1. MgSc2GeO6 (space group P21/c): r2SCAN meta-GGA minimum atomic pair distance r_min 1.860 Å
2. N₂OTiZr (space group Cc): GGA-PBE minimum atomic pair distance r_min 1.854 Å
3. BaCdFSb(100) surface (space group P4/nmm), d_slab = 7.0 Å: GGA-PBE (remark: doubtful) minimum atomic pair distance r_min 2.566 Å
4. O₅TaV (space group P2₁/m): GGA-PBEsol minimum atomic pair distance r_min 1.602 Å